DFT results

crystal	symmetry	functional	result
Cs3Li2GaMo4O16	I-42d	DFT-r2SCAN	minimum Mo–O interatomic distance 1.73 angstrom; minimum Ga–O interatomic distance 1.82 angstrom; minimum Li–O interatomic distance 1.93 angstrom; minimum Cs–O interatomic distance 3.21 angstrom
Sr2UZrO6	P2_1/c	r2SCAN+U	formation energy from the elements -3.55 eV per atom
Cs2KIrF6	Fm-3m	DFT-HSE06	computed band gap 4.70 eV
LaPd4CuSb2	R-3m	DFT-r2SCAN	V/N 19.2 Å3/atom